formula  symmetry  case  theory  remark  result
clean W(110) surface  -  reaction 2 SiC4H11O3* → SiC4H10O3* + C4H10 + SiH2O3* at a full inhibitor layer of butyltrihydroxysilane (bound by Si(nBu)(OH)3 → SiC4H11O3* + ½ H2; 5.4 per nm²), 1.48 nm² supercell  optB88-vdW//r2SCAN+rVV10  r2SCAN+rVV10 missed its lab check on layers' densities and losses; other bonds change too; the products may lie far above their lowest places  E_rxn, adsorbed final state -0.28 eV
WO2(OH)(H2O)3⁺ (aq)  -  distorted octahedral coordination, spin singlet  B3LYP-D4/C-PCM with no outer waters  -  W–O(oxo) bond distance 1.725 angstrom; W–OH bond length 1.892 angstrom; length of the shortest W–OH₂ bond 2.171 angstrom; longest W–water bond distance 2.277 angstrom
amorphous 3:1:2 indium-gallium-zinc oxide  -  O atom (bonded to 1 In, 1 Ga and 1 Zn at 1.80 to 2.05 Å), quenched sample no. 5, free of defects  LAK on r2SCAN geometries  such values missed their lab check; a learned potential made the glass  oxygen-17 quadrupolar coupling C_Q 4.95 MHz
diamond cubic silicon  Fd-3m  Nb in an interstitial position, charge +2, spin 3/2, about Td symmetry, nucleus: Si with 4 Si at 2.35 to 2.36 Å, 6.1 Å from the atom with the most spin, mean of 24 alike  r2SCAN on HSE06 geometries  sensitive to the k-mesh; the isotropic part lacks core polarization  isotropic ²⁹Si hyperfine parameter A_iso -1.83 MHz; ²⁹Si anisotropic hyperfine parameter b (with A∥ = a + 2b) -0.35 MHz
gas-phase dissociative electron attachment e⁻ + AlCl2(OPh) → AlCl2⁻ + OPh  -  -  PBE0-D3(BJ)//ωB97X-D3(BJ)  not checked against measurements  thermochemical reaction threshold ΔE(0 K) 1.64 eV
single Cs atom on freestanding h-BN monolayer with a 21.8° tilt grain boundary of pentagon-heptagon (5-7) pairs containing B-B bonds  -  activated state for permeation through the membrane  r2SCAN+rVV10  -  E_def(sheet) 10.94 eV
Mo(CH3C(CH2)(CH3)N)((CH3)3CN)(N(CH3)2)2 adsorbed on Mo(111)  -  -  rev-vdW-DF2  this method missed its lab check  formation energy (reference phases: Mo(s), CH4(g), NH3(g), H2(g)) 6.04 eV
O vacancy holding two H in amorphous In-Ga oxide (In:Ga = 1:1)  -  site average  HSE06 + transition-state theory with r2SCAN prefactors  a learned potential made the glass; not checked against measurements  log10(rate/s⁻¹) at T = 100 °C, metal-bound H hopping to another metal by the lowest-barrier path, charge 0 -4.9; log10(rate/s⁻¹) at T = 250 °C, metal-bound H hopping to another metal by the lowest-barrier path, charge 0 0.3; log10(rate/s⁻¹) at T = 400 °C, metal-bound H hopping to another metal by the lowest-barrier path, charge 0 3.1
the reaction Al(CH2CHCH2)(N(CH3)2)* → Al(CH2CHCH2)* + N(CH3)2* on Al/Ir-terminated IrAl(110)  -  -  harmonic transition-state theory on RPBE//rev-vdW-DF2  -  log10 k_f(200 °C) in s⁻¹ 3.6; log10 k_f(300 °C) in s⁻¹ 5.3; log10 k_f(400 °C) in s⁻¹ 6.5; log10 of the reverse reaction rate per site in s⁻¹ at unit coverages and 300 °C 13.1
gaseous CF3CH2I  -  name: 1,1,1-trifluoro-2-iodoethane  binary-encounter-Bethe (BEB) theory on Hartree-Fock orbitals with an ωB97M-V threshold  not checked against measurements  Maxwellian electron-impact ionization rate coefficient at T_e = 2 eV 3.8e-16 m³/s; Maxwellian electron-impact ionization rate coefficient at T_e = 3 eV 2.7e-15 m³/s; Maxwellian electron-impact ionization rate coefficient at T_e = 5 eV 1.6e-14 m³/s; Maxwellian electron-impact ionization rate coefficient at T_e = 10 eV 7.6e-14 m³/s
gaseous In2(CH2SiMe3)4(OSiMe3)2 (CH2SiMe3 has SMILES C[Si](C)(C)[CH2-])  -  from the crystal with space group P-1, 2 formula units per primitive cell  rev-vdW-DF2  -  electric dipole moment 0.32 D; mean bond length ⟨d(In–O)⟩ 2.207 angstrom; mean bond length ⟨d(In–C)⟩ 2.174 angstrom
the gas-phase dissociation Ta(NtBu)(NMe2)2 → Ta(NtBu)(NMe2) + NMe2  -  -  PBE0-D3(BJ)//ωB97X-D3(BJ)  not checked against measurements  dissociation energy at 0 K 3.93 eV
an isolated pair of neutral Ge and Pt atoms  -  lowest electronic state found, relative to the separate atoms  scalar-relativistic r2SCAN  not checked against measurements; lacks spin-orbit coupling, which matters here  interaction energy at a separation of 1 Å 193.7 eV; interaction energy at a separation of 1.1 Å 120.5 eV; interaction energy at a separation of 1.2 Å 73.80 eV; interaction energy at a separation of 1.3 Å 43.92 eV; interaction energy at a separation of 1.4 Å 25.03 eV; interaction energy at a separation of 1.5 Å 13.04 eV
gaseous LaO⁻  -  anion of: lanthanum monoxide  ωB97M-V//ωB97X-D3(BJ)  the ion may have a lower form  GS spin multiplicity 1
SiF2N(CH3)2* → N(CH3)2* + SiF2* on Si-terminated C54-TiSi2(111)  -  -  optB88-vdW//rev-vdW-DF2  the same calculation in rev-vdW-DF2 missed its lab check  activation energy (E_a) relative to the adsorbed reactant state 0.83 eV
non-crystalline TiO2 with 4.1 surface OH groups per square nanometer  -  reaction O-H* + Hf(MeCp)2Me(OMe) → O-Hf(MeCp)2(OMe)* + CH4 (Hf(MeCp)2Me(OMe) = methoxo(methyl)bis(methylcyclopentadienyl)hafnium), 1.46 nm² supercell, gas pressure 10 Pa  transition-state theory on r2SCAN+rVV10  this method missed its lab check on sticking probabilities; one patch of a glass that a learned potential made  log₁₀ of the Arrhenius prefactor for the surface reaction starting from the adsorbed state, in s⁻¹, at 250 °C 13.0; decadic logarithm of the rate coefficient in s⁻¹ for reaction out of the adsorbed state at 250 °C 9.7
Al4Ca  I4/mmm  off-center Ca on Al's site, the 4e Al site  r2SCAN + dilute-defect thermodynamics  not checked against measurements; may depend on the cell's size  E_f,eff (low T, stoichiometric composition) 3.45 eV
an isolated pair of neutral V and Nb atoms  -  lowest electronic state found, the interaction energy over the bare nuclei's repulsion  scalar-relativistic r2SCAN  not checked against measurements; r2SCAN's free V atom has a configuration that isn't the lowest in CCSD(T)  interatomic screening function at 0.9 Å separation 0.0113; interatomic screening function at 1 Å separation 0.00732; interatomic screening function at 1.1 Å separation 0.00468; interatomic screening function at 1.2 Å separation 0.00289; interatomic screening function at 1.3 Å separation 0.00167; interatomic screening function at 1.4 Å separation 0.000846
the aqueous cleavage of the Si-N bond of Si(NH2)2F-NHSiH3 (a cluster model of silicon nitride) by water  -  2 further explicit waters, in pure water, associative path  PBE0-D3(BJ)/SMD//B3LYP-D4  this method missed its lab check  Gibbs free energy of the fourth intermediate (adduct) relative to the separated reactants at 25 °C 8.7 kJ mol⁻¹; free energy of TS5 (Si-N bond breaking) at 25 °C with respect to the separated reactants 29.6 kJ mol⁻¹; product-complex free energy at 25 °C, referenced to the free reactants -58.7 kJ mol⁻¹
the gas-phase dissociative electron attachment e⁻ + GeEtCl → GeCl⁻ + C2H5  -  -  B2GP-PLYP-D3(BJ)//ωB97X-D3(BJ)  not checked against measurements  thermochemical reaction threshold ΔE(0 K) 1.29 eV
orthorhombic Sn2Y  Cmcm  r²SCAN geometry, c < a < b setting  r2SCAN + spin-orbit coupling  -  Fermi velocity averaged over the Fermi surface 8.21 ×10⁵ m/s
interstitial K atom in phosphosilicate glass with P/Si ratio 1/8  -  E_F − E_VBM = E_g/2  PBEsol on r2SCAN geometries  not checked against measurements; the glass is a bond-switching model  energetically favoured charge state 1 e
Si3Ge (P-4m2) with P on 4.17% of the Si sites (1.5×10²¹ cm⁻³)  -  ordered alloy, periodic array of neutral dopants, site beside 4 Si, at the undoped r2SCAN lattice, site symmetry -42m, no spin-orbit coupling  LAK on r2SCAN geometries  not checked against measurements; another form is close in energy, and other methods may prefer it  carrier group velocity at the Fermi surface divided by that of the pristine host band, corrected for the array's zone folding 0.96; band-unfolding weight on the Fermi surface 95 %; site-projected band weight on P (Fermi surface) 5.6 %; band weight on replaced host atom (undoped, at FS) 2.2 %
antipolar Pbca HfO2 (100) slab in vacuum (6 cation layers)  -  indexed using lattice parameters 10.0, 5.2 and 5.0 Å, applied biaxial strain of -1.5%, nothing adsorbed  one-shot HSE06 on r2SCAN+rVV10 orbitals and geometries  not checked against measurements  surface energy (mean of both faces, relative to the equally strained crystal) 2.03 J/m²; energy relative to the unstrained bulk monoclinic (P21/c) phase 617.6 meV per cation; energy of the bulk counterpart under the same strain above the strain-free bulk P21/c phase 79.8 meV per cation
removal of one sulfur atom from an isolated HfS2 molecule to leave HfS  -  -  PBE0-D3(BJ)//ωB97X-D3(BJ)  not checked against measurements  dissociation energy at 0 K 4.73 eV
3R-MoS2  R3m  Ru on Mo's site  HSE  -  q_max (stable charge states) 1 e
cubic ruthenium aluminide  Pm-3m  Al-site Zn  r²SCAN  not checked against measurements  E_f − E_f,min for Zn sites, Ru-rich limit bounded by zero native defect formation energy 0.00 eV; E_f − E_f,min for Zn sites, Al-rich limit bounded by zero native defect formation energy 1.40 eV; defect formation energy relative to the lowest-energy Zn site, with chemical potentials halfway between their extremes 0.45 eV
the gas-phase ligand exchange Ti(N(CH3)2)4 + Al(CH3)3 → Ti(N(CH3)2)3(CH3) + Al(N(CH3)2)(CH3)2  -  -  ωB97X-D3(BJ)  -  distance between the Ti and N atoms of the reacting bond in the first reactant 1.90 angstrom; MBO of the reacting Ti–N bond in reactant 1 0.96; Hirshfeld charge of Ti in the first reactant 0.51 e; d(Al–C) of the reacting bond in the second reactant 1.96 angstrom; Mayer bond order of the reacting Al-C bond in the second reactant 1.05; Hirshfeld (stockholder) charge of aluminum in the second reactant 0.59 e
unsupported (110) nanosheet comprising 6 cationic layers of m-ZrO2 (P21/c)  -  without adsorbed species  LDA on r2SCAN+rVV10 geometries  not checked against measurements  surface energy (mean of both faces) 1.55 J/m²; excess energy over the monoclinic bulk crystal (space group P21/c) 622.7 meV per cation; magnitude of the vacuum-level offset between the two faces 0.00 eV
gaseous In(NHMe)⁻  -  doublet, anion of: (methylamido)indium  ωB97X-D3(BJ)  more diffuse functions might bind the anion more  Hirshfeld charge on In -0.52 e; Hirshfeld charge on the methylamido ligand -0.48 e; Hirshfeld spin population on the In atom 0.91; Hirshfeld spin population on the methylamido ligand 0.09
O-enriched TiN(001)/monoclinic HfO2(010)/TiN(001) heterostructure (O excess of 7.5 nm⁻²)  -  O atom (bonded to 4 Ti at 2.00 to 2.31 Å; 0.3 Å from the defect's centre; 0.3 Å into the electrode from the electrode's outer plane) at an N vacancy (in the electrode's outer plane) in a stack  LAK ΔSCF on r2SCAN geometries  atoms' shifts narrowly missed their lab check; one small model of the interface; includes a wider rearrangement of the stack; atoms move off their sites  O 1s core-level shift relative to the same atom in the defect-free structure 0.07 eV
HN(CH3)2* → N(CH3)2* + H* on the Al-terminated θ-CuAl2(001) surface  -  -  optB88-vdW//rev-vdW-DF2  not checked against measurements  Δ_rE for separately adsorbed species -0.01 eV